According to r²SCAN, the cubic antiperovskite Ba3SbN(210) surface (space group No. 221) (remark: perhaps lowered by a distortion) has a γ_surf of 0.52 J/m^2.